Simulation summary

Within HSE, Cd2FeRh4Zn (P4/mmm, tetragonal) (remark: not the ground state; doubtful: it includes the strain energy of another functional's geometry) is found to have an enthalpy of formation of -0.3 eV atom⁻¹.

ZnGeS3 (R-3) was studied in GW (G₀W₀@r²SCAN), where its theoretical minimum direct band gap equals 2.296 eV.

Ge2NiPdSi2Zr4 (Cm, monoclinic) was studied in r²SCAN, where its enthalpy of formation equals -0.9 eV atom⁻¹.

Within AM05, Pb2HgSTe2 (I4/mmm) is found to have a theoretical energy band gap of 0.0 eV.